First-principles data

With TASK, we obtain for Na₂LiInBr₆ (space group R3, rhombohedral) (remark: doubtful) a mh* (harmonic average over directions) of 3.734 mₑ.
With r2SCAN, we obtain for Li₂AcAlTe₂SeS (space group Cm, monoclinic) a static dielectric constant ε0 of 15.2.
With r2SCAN+SOC, we obtain for In₂AsN (space group P4/mmm, tetragonal) (at 8 GPa) a V/N of 16.9 Å³ per atom.
With PBEsol, we obtain for Ba₂Ca₂As₂O (space group I4/mmm, tetragonal) a compression modulus of 50 GPa.